First-principles data

CaLa2Ru (R-3m) | r²SCAN | avg. Bader charge (Ca) 0.06 e | avg. Bader charge (La) 0.82 e | avg. Bader charge (Ru) -1.71 e
tetragonal InAg7Ba2 (#115) | r²SCAN | avg. Bader charge (Ba) 1.31 e | avg. Bader charge (Ag) -0.39 e | avg. Bader charge (In) 0.08 e
monoclinic LaKSiTe4 (#4) | r2SCAN+rVV10 | avg. Bader charge (K) 0.83 e | avg. Bader charge (La) 1.75 e | avg. Bader charge (Si) 0.93 e | avg. Bader charge (Te) -0.88 e
monoclinic Ag3Ni2La2 (#12) | r²SCAN | avg. Bader charge (La) 1.34 e | avg. Bader charge (Ni) -0.69 e | avg. Bader charge (Ag) -0.43 e
orthorhombic VMnAgO4 (#62) | r2SCAN+U | avg. Bader charge (Ag) 0.69 e | avg. Bader charge (Mn) 1.62 e | avg. Bader charge (V) 2.25 e | avg. Bader charge (O) -1.14 e
triclinic C15H14CoN2O4 (#2) | r2SCAN+rVV10 | avg. Bader charge (N) -1.32 e | avg. Bader charge (H) 0.07 e | avg. Bader charge (Co) 1.42 e | avg. Bader charge (C) 0.36 e | avg. Bader charge (O) -1.27 e
CaCoN3 (Pmma) | r²SCAN | avg. Bader charge (Ca) 1.51 e | avg. Bader charge (Co) 0.79 e | avg. Bader charge (N) -0.77 e
CrTaMoO6 (C2/c) | r2SCAN+U | avg. Bader charge (Cr) 1.87 e | avg. Bader charge (Ta) 3.00 e | avg. Bader charge (Mo) 2.45 e | avg. Bader charge (O) -1.22 e
hexagonal SnAuNb4B2 (#187) | r²SCAN | avg. Bader charge (Nb) 1.23 e | avg. Bader charge (Au) -1.05 e | avg. Bader charge (Sn) -0.62 e | avg. Bader charge (B) -1.63 e
monoclinic RuSiON5H12F7 (#7) | r2SCAN+rVV10 | avg. Bader charge (Ru) 1.65 e | avg. Bader charge (Si) 3.41 e | avg. Bader charge (O) -0.37 e | avg. Bader charge (N) -0.88 e | avg. Bader charge (H) 0.47 e | avg. Bader charge (F) -0.84 e
trigonal NpIn2Ba3O9 (#164) | r2SCAN+U | avg. Bader charge (Ba) 1.60 e | avg. Bader charge (In) 1.97 e | avg. Bader charge (Np) 2.77 e | avg. Bader charge (O) -1.28 e
tetragonal TiCrGeO6 (#102) | r2SCAN+U | avg. Bader charge (Cr) 2.12 e | avg. Bader charge (Ti) 2.43 e | avg. Bader charge (Ge) 2.57 e | avg. Bader charge (O) -1.19 e
rhombohedral Y4Te3S (#166) | r2SCAN+rVV10 | avg. Bader charge (Y) 1.63 e | avg. Bader charge (Te) -1.56 e | avg. Bader charge (S) -1.85 e
hexagonal InMgSc (#189) | r²SCAN | avg. Bader charge (Sc) 1.42 e | avg. Bader charge (Mg) 1.41 e | avg. Bader charge (In) -2.83 e
trigonal Nb5S8 (#149) | r2SCAN+rVV10 | avg. Bader charge (Nb) 1.57 e | avg. Bader charge (S) -0.98 e
MgIn8Sn2 (P4/mmm) | r²SCAN | avg. Bader charge (Mg) 1.43 e | avg. Bader charge (In) -0.13 e | avg. Bader charge (Sn) -0.18 e
orthorhombic TaAg2CsS4 (#40) | r2SCAN+rVV10 | avg. Bader charge (Cs) 0.86 e | avg. Bader charge (Ag) 0.36 e | avg. Bader charge (Ta) 1.98 e | avg. Bader charge (S) -0.89 e
monoclinic PuPaCl5 (#11) | r2SCAN+rVV10 | avg. Bader charge (Pa) 1.91 e | avg. Bader charge (Pu) 1.68 e | avg. Bader charge (Cl) -0.72 e
monoclinic C6H9ClN2O6S (#4) | r2SCAN+rVV10 | avg. Bader charge (C) 0.01 e | avg. Bader charge (H) 0.33 e | avg. Bader charge (O) -1.17 e | avg. Bader charge (N) -1.29 e | avg. Bader charge (S) 3.22 e | avg. Bader charge (Cl) 3.33 e
monoclinic Ag2CuSr2 (#12) | r²SCAN | avg. Bader charge (Sr) 1.33 e | avg. Bader charge (Cu) -0.62 e | avg. Bader charge (Ag) -1.02 e
hexagonal AlNiY3S7 (#173) | r²SCAN | avg. Bader charge (Y) 2.06 e | avg. Bader charge (Ni) 0.81 e | avg. Bader charge (Al) 2.36 e | avg. Bader charge (S) -1.34 e
monoclinic Cd2SrCs2Te4 (#12) | r2SCAN+rVV10 | avg. Bader charge (Cs) 0.77 e | avg. Bader charge (Sr) 1.47 e | avg. Bader charge (Cd) 0.54 e | avg. Bader charge (Te) -1.03 e
rhombohedral PbTl2Te2 (#166) | r2SCAN+rVV10 | avg. Bader charge (Tl) 0.35 e | avg. Bader charge (Pb) 0.77 e | avg. Bader charge (Te) -0.73 e
tetragonal Cu2KRb2Cl7 (#139) | r2SCAN+U+rVV10 | avg. Bader charge (Rb) 0.87 e | avg. Bader charge (K) 0.88 e | avg. Bader charge (Cu) 0.96 e | avg. Bader charge (Cl) -0.65 e
cubic MoTaBa2O6 (#225) | r2SCAN+U | avg. Bader charge (Ba) 1.59 e | avg. Bader charge (Ta) 2.95 e | avg. Bader charge (Mo) 2.00 e | avg. Bader charge (O) -1.35 e
tetragonal ZnPd6W (#123) | r²SCAN | avg. Bader charge (W) 1.18 e | avg. Bader charge (Pd) -0.28 e | avg. Bader charge (Zn) 0.52 e
Ba2MgAg3Sb4 (P-4m2) | r2SCAN+rVV10 | avg. Bader charge (Ba) 1.32 e | avg. Bader charge (Mg) 1.55 e | avg. Bader charge (Ag) -0.26 e | avg. Bader charge (Sb) -0.85 e
triclinic C8H9NO9Zn (#2) | r2SCAN+rVV10 | avg. Bader charge (N) 0.35 e | avg. Bader charge (H) 0.46 e | avg. Bader charge (Zn) 1.47 e | avg. Bader charge (C) 0.48 e | avg. Bader charge (O) -1.09 e
tetragonal Mg3Y2La (#123) | r²SCAN | avg. Bader charge (La) 0.64 e | avg. Bader charge (Y) 0.98 e | avg. Bader charge (Mg) -0.87 e
triclinic C6H10NO5P (#2) | r2SCAN+rVV10 | avg. Bader charge (C) 0.26 e | avg. Bader charge (H) 0.32 e | avg. Bader charge (P) 3.87 e | avg. Bader charge (O) -1.45 e | avg. Bader charge (N) -1.37 e
NbV3W4 (P4/mmm) | r²SCAN | avg. Bader charge (Nb) 0.58 e | avg. Bader charge (V) 0.75 e | avg. Bader charge (W) -0.71 e
orthorhombic Cu2Ba3O5 (#71) | r²SCAN | avg. Bader charge (Ba) 1.51 e | avg. Bader charge (Cu) 0.95 e | avg. Bader charge (O) -1.29 e